the reaction HCOOH* + O* → HCOO* + OH* on Ru(10-15) by harmonic transition-state theory on r2SCAN+rVV10//rev-vdW-DF2 (remark: the same calculation in rev-vdW-DF2 missed its lab check on barriers; the barrier may be too low, as DFT didn't follow the whole path) => log10 of the forward rate constant in s⁻¹ (200 °C, per site at unit coverages) 8.9, log10 of the forward rate constant in s⁻¹ (300 °C, per site at unit coverages) 9.6, log10 of the forward rate constant in s⁻¹ (400 °C, per site at unit coverages) 10.1, log10 of the backward rate constant in s⁻¹ (300 °C, per site at unit coverages) 1.4